Computed values

Calculations on holes in Cu2O3 [Fdd2] with r2SCAN+SOC (remark: The undoped crystal's own electrons and holes change the coefficient by 10 μV/K or more up to 10¹⁸ per cm³ at 300 K, up to 10²⁰ at 600 K and up to 10²¹ at 900 K, and the second set's often at heavier doping and lower temperature too. Those values, of which some even have their sign reversed, hang on the gap, and on giving electrons and holes the same relaxation time. r2SCAN usually makes a gap too narrow. HSE06 gives these bands a gap of 1.52 eV; The holes are so heavy that they may hop rather than move in bands, which the calculation assumes) yield a thermopower S with 1e+18 carriers/cm³ at 900 K of -236 uV/K, a thermopower S with 1e+19 carriers/cm³ at 900 K of -235 uV/K, a thermopower S with 1e+20 carriers/cm³ at 900 K of -215 uV/K and a thermopower S with 1e+21 carriers/cm³ at 900 K of 137 uV/K.
With HSE06+SOC, we obtain for electrons in CaPO3F·2H2O [P-1] a thermopower S with 1e+18 carriers/cm³ at 900 K of -553 uV/K, a thermopower S with 1e+19 carriers/cm³ at 900 K of -356 uV/K and a thermopower S with 1e+20 carriers/cm³ at 900 K of -171 uV/K.
With HSE06+SOC, we obtain for hole-type charge carriers in calcium ferrite-type CaAl₂O₄ [Pnma, no. 62] a thermopower S with 1e+18 carriers/cm³ at 900 K of 785 uV/K, a thermopower S with 1e+19 carriers/cm³ at 900 K of 586 uV/K, a thermopower S with 1e+20 carriers/cm³ at 900 K of 389 uV/K and a thermopower S with 1e+21 carriers/cm³ at 900 K of 203 uV/K.
Calculations on hole-type charge carriers in Ba₁₀(PO₄)₆S [P-3, no. 147] with r2SCAN+SOC (remark: The holes are so heavy that they may hop rather than move in bands, which the calculation assumes) yield a thermopower S with 1e+18 carriers/cm³ at 900 K of 743 uV/K, a thermopower S with 1e+19 carriers/cm³ at 900 K of 544 uV/K, a thermopower S with 1e+20 carriers/cm³ at 900 K of 345 uV/K and a thermopower S with 1e+21 carriers/cm³ at 900 K of 133 uV/K.
With r2SCAN+SOC, we obtain for hole-type charge carriers in Na₂CaP₄O₁₂ [P4/nbm, no. 125] a thermopower S with 1e+18 carriers/cm³ at 900 K of 751 uV/K, a thermopower S with 1e+19 carriers/cm³ at 900 K of 553 uV/K, a thermopower S with 1e+20 carriers/cm³ at 900 K of 356 uV/K and a thermopower S with 1e+21 carriers/cm³ at 900 K of 174 uV/K.
With r2SCAN+SOC, we obtain for hole-type charge carriers in double perovskite Cs₂NaScF₆ (remark: The holes are so heavy that they may hop rather than move in bands, which the calculation assumes) a thermopower S with 1e+18 carriers/cm³ at 900 K of 944 uV/K, a thermopower S with 1e+19 carriers/cm³ at 900 K of 745 uV/K, a thermopower S with 1e+20 carriers/cm³ at 900 K of 547 uV/K and a thermopower S with 1e+21 carriers/cm³ at 900 K of 349 uV/K.
With HSE06+SOC, we obtain for hole-type charge carriers in LaF₃ (lanthanum(III) fluoride) [P6₃cm, no. 185] a thermopower S with 1e+18 carriers/cm³ at 900 K of 804 uV/K, a thermopower S with 1e+19 carriers/cm³ at 900 K of 605 uV/K, a thermopower S with 1e+20 carriers/cm³ at 900 K of 408 uV/K and a thermopower S with 1e+21 carriers/cm³ at 900 K of 219 uV/K.
Calculations on hole-type charge carriers in Ruddlesden-Popper Sr₂ZrO₄ [I4/mmm, no. 139] with r2SCAN+SOC yield a thermopower S with 1e+18 carriers/cm³ at 900 K of 815 uV/K, a thermopower S with 1e+19 carriers/cm³ at 900 K of 617 uV/K, a thermopower S with 1e+20 carriers/cm³ at 900 K of 419 uV/K and a thermopower S with 1e+21 carriers/cm³ at 900 K of 229 uV/K.